Compound & Symmetry & System & Functional & Remark & Result \\
\hline
BaPbHf2O6 & P4/mmm, tetragonal & ε_biax = -3% in the (001) plane & LDA & doubtful & reciprocal of the direction-averaged inverse hole effective mass 1.442 mₑ \\
Mg2Zn2TeSe3 & Fmm2, orthorhombic & ε_biax = -1.5% in the (001) plane & PBE+D3(BJ) & - & reciprocal of the direction-averaged inverse hole effective mass 0.363 mₑ \\
Mg5SeTe4 & I-4, tetragonal & - & PBE & - & reciprocal of the direction-averaged inverse hole effective mass 0.457 mₑ \\
B3P2As & Imm2, orthorhombic & - & PBEsol & - & reciprocal of the direction-averaged inverse hole effective mass 0.274 mₑ; Voigt–Reuss–Hill shear modulus 150.4 GPa; Young's modulus E in the Hill approximation 343.5 GPa; Poisson's ratio (Hill) 0.142; Vickers hardness (empirical model) 22.72 GPa \\
MgZnSn2O6 & R3 & - & TASK & - & reciprocal of the direction-averaged inverse hole effective mass 2.160 mₑ \\
BiSbSeTe2 & - & isolated sheet & PBE+D3(BJ) & - & reciprocal of the direction-averaged inverse hole effective mass 0.250 mₑ \\
tin tetrachloride (SnCl4) & P2/c, monoclinic & +2.4% (001) biaxial strain, out-of-plane dimension fixed & PBE+D3(BJ) & doubtful & reciprocal of the direction-averaged inverse hole effective mass 2.555 mₑ \\
strontium titanate (SrTiO3) & P4mm, tetragonal & - & r2SCAN+SOC & doubtful & reciprocal of the direction-averaged inverse hole effective mass 1.157 mₑ \\
CdSnO3 & R32 & +0.8% biaxial strain in the (11-20) plane & PBEsol & doubtful & reciprocal of the direction-averaged inverse hole effective mass 1.597 mₑ \\
Sc3InN4 & I4/mmm & - & LDA & - & reciprocal of the direction-averaged inverse hole effective mass 0.483 mₑ \\
pyrite-type PtP2 & Pa-3 & -1.5% biaxial strain in the (001) plane & PBEsol & - & reciprocal of the direction-averaged inverse hole effective mass 0.230 mₑ; E_strained − E_unstrained 10.85 meV/atom; average in-plane stress (σxx + σyy)/2 (tensile > 0) -7.688 GPa \\
Cd6S5Se & P3m1 & - & PBE & - & reciprocal of the direction-averaged inverse hole effective mass 0.376 mₑ \\
orthorhombic calcium bromide & - & ε_biax = +2.4% in the (100) plane & r2SCAN & - & reciprocal of the direction-averaged inverse hole effective mass 0.924 mₑ; E_strained − E_unstrained 3.924 meV/atom; average in-plane stress (σxx + σyy)/2 (tensile > 0) 0.821 GPa \\
Ga5AlP4As2 & Cm & - & PBEsol+SOC & - & reciprocal of the direction-averaged inverse hole effective mass 0.193 mₑ \\
ScAuTi2O6 & I-42m, tetragonal & - & mBJ & - & reciprocal of the direction-averaged inverse hole effective mass 1.361 mₑ \\
MgZnO2 & P3m1, trigonal & ε_biax = +1% in the (0001) plane & PW91 & - & reciprocal of the direction-averaged inverse hole effective mass 0.865 mₑ; E_strained − E_unstrained 1.512 meV/atom; average in-plane stress (σxx + σyy)/2 (tensile > 0) 1.749 GPa \\